Computed values

| compound | space group | system | functional | remark | result |
|---|---|---|---|---|---|
| acetylacetonate (acac) overlayer on the Al-terminated Ni2Al3(10-11) surface | - | 1.21 nm² cell, acac: acetylacetonate | rev-vdW-DF2 | - | WF at 3.3 per nm² 2.73 eV; q_Bader per adsorbate (average, 3.3 nm⁻²) -2.18 e |
| adsorbed N,N'-dimethylacetamidinate on Al-terminated NiAl(100) | - | 1.49 nm² cell, Me-amd: N,N'-dimethylacetamidinate | rev-vdW-DF2 | - | WF at 2.7 per nm² 2.04 eV; q_Bader per adsorbate (average, 2.7 nm⁻²) -1.03 e; WF at 3.3 per nm² 1.78 eV; q_Bader per adsorbate (average, 3.3 nm⁻²) -1.04 e; WF at 4.0 per nm² 1.75 eV; q_Bader per adsorbate (average, 4.0 nm⁻²) -1.04 e |
| Ru2Si | Pnma | free-standing 0.61 nm diameter [010] nanowire, 9 atoms per repeat, as Ru6Si3 | r2SCAN meta-GGA | this method missed its lab check on elements' work functions; magnetic here, unlike the bulk, perhaps spuriously | electron work function 4.22 eV |
| Br-adsorbed Rh(111) (θ = 12.1 Br/nm², initially adsorbate-free surface) | - | surface unit cell of 0.75 nm² | RPBE//r2SCAN+rVV10 | a rebuilt layer, which a real surface needn't reach; r2SCAN+rVV10 missed its lab check on level shifts; r2SCAN+rVV10's magnetism here may be an artefact | φ 6.27 eV; change in work function from the unmodified surface 1.28 eV |
| Pt2Si | I4/mmm | free-standing 2.96 nm thick (101) film, 27 atomic layers, both faces Pt-terminated and cut 0.82 Å above the next Si layer | r2SCAN meta-GGA | this method missed its lab check on elements' work functions | electron work function 4.99 eV |
| Ta2Si | No. 140 | unsupported Ø 0.48 nm nanowire with [110] axial orientation, made, 10 atoms per unit cell, composition Ta6Si4 | RPBE on rescaled r2SCAN geometries | this method missed its lab check on elements' work functions | electron work function 3.73 eV |
| AuAl2 | No. 225 | freestanding 0.5 nm (100) film, 3 atomic layers, symmetric Al termination | PBEsol on rescaled r2SCAN geometries | this method missed its lab check on elements' work functions | electron work function 4.28 eV |
| TaC | No. 225 | freestanding 2.23 nm (100) film, 10-atomic-layer-thick film | r2SCAN meta-GGA | this method missed its lab check on elements' work functions | electron work function 3.63 eV |
| N-adsorbed Al(100) (θ = 3.1 N/nm², initially adsorbate-free surface) | - | surface unit cell of 1.27 nm² | RPBE//r2SCAN+rVV10 | a rebuilt layer, which a real surface needn't reach; r2SCAN+rVV10 missed its lab check on level shifts | φ 4.10 eV; change in work function from the unmodified surface -0.14 eV |
| I-adsorbed Nb(110) (θ = 13.0 I/nm², initially adsorbate-free surface) | - | surface unit cell of 0.92 nm² | RPBE//r2SCAN+rVV10 | a rebuilt layer, which a real surface needn't reach; r2SCAN+rVV10 missed its lab check on level shifts | φ 4.68 eV; change in work function from the unmodified surface 0.30 eV |
| TiSi2 | No. 70 | freestanding 0.62 nm (010) film, ordered fluorine adatoms on the upper surface at 4.9 per nm², 9 atomic planes, both surfaces ending in silicon and cut 0.72 Å above the nearest underlying titanium plane, axes a, b, c in order of increasing length | r2SCAN meta-GGA | this method missed its lab check on elements' work functions | average work function of the top and bottom surfaces 5.29 eV |
| I-adsorbed Au(100) (θ = 3.0 I/nm², initially adsorbate-free surface) | - | surface unit cell of 1.34 nm² | rev-vdW-DF2//r2SCAN+rVV10 | r2SCAN+rVV10 missed its lab check on level shifts | φ 5.20 eV; change in work function from the unmodified surface -0.11 eV |